Calculated properties

According to one-shot HSE06 on r2SCAN+rVV10 orbitals and geometries, a freestanding (011)-oriented ZrO2 thin film 8 cation layers thick, cut from the ferroelectric orthorhombic Pca2_1 phase (polar axis c, with 3 HCl taken up on each face per 38 Å² cell) (remark: not checked against measurements; it may have no barrier to the lower form; sensitive to the arrangement of H; only metastable; the k-mesh can miss a band edge) has an electron affinity (negative polarization face) of 4.10 eV.
At the r2SCAN+rVV10 level, a free-standing (100) slab of tetragonal (P42/nmc) Hf0.5Zr0.5O2 with 8 cation layers (indexed on a 3.6 × 3.6 × 5.2 Å cell, Hf and Zr in alternate planes, with 3 NH3 taken up on each face per 37 Å² cell) (remark: not checked against measurements; some molecules are loosely bound and turn easily; sensitive to the arrangement of H; the k-mesh can miss a band edge) shows a mean electron affinity χ of the two faces, referenced to the bulk conduction band minimum of 0.70 eV.